First-principles data

Q: What does r²SCAN give for orthorhombic Ni4Si [#65]?
A: The density is 8.37 g/cm3, the energy above the convex hull of competing phases is 25 meV atom⁻¹, the cohesive energy is 4.98 eV/atom and the D(EF) is 0.84 per eV per atom.

Experimentally, InF3 (R-3c) has a density of 4.39 g/cm³ (hexagonal, 298 K) and a cohesive energy of 4.31 eV per atom (heats of formation).
Q: What does r²SCAN give for rhombohedral InF3 [#167]?
A: The density is 4.83 g/cm3, the energy above the convex hull of competing phases is -919 meV atom⁻¹ and the cohesive energy is 4.06 eV/atom.

Q: What does vdW-DF-cx give for monoclinic Ca3TeO6 [#14]?
A: The density is 4.40 g/cm3 and the energy above the convex hull of competing phases is -70 meV atom⁻¹.

Q: What does r²SCAN give for tetragonal Nb2MoB2 [#127]?
A: The density is 8.25 g/cm3, the energy above the convex hull of competing phases is -39 meV atom⁻¹, the cohesive energy is 6.89 eV/atom and the D(EF) is 0.26 per eV per atom.

Task: estimate the r2SCAN+rVV10 result for cubic ordered Hg0.25Cd0.75Se [#215].
Answer: density 6.20 g/cm3, energy above the convex hull of competing phases 9 meV atom⁻¹ and cohesive energy 2.53 eV/atom

Task: estimate the r²SCAN result for hexagonal Ta3GaC2 [#194].
Answer: density 13.45 g/cm3, energy above the convex hull of competing phases -7 meV atom⁻¹, cohesive energy 7.59 eV/atom and D(EF) 0.08 per eV per atom

Task: estimate the r²SCAN result for ZrZnGa2 [P4/mmm].
Answer: density 7.43 g/cm3, energy above the convex hull of competing phases -12 meV atom⁻¹, cohesive energy 3.73 eV/atom and D(EF) 0.22 per eV per atom

Q: What does r²SCAN give for orthorhombic Sr3AgSn2 [#62]?
A: The density is 4.89 g/cm3, the energy above the convex hull of competing phases is 37 meV atom⁻¹, the cohesive energy is 3.09 eV/atom and the D(EF) is 0.76 per eV per atom.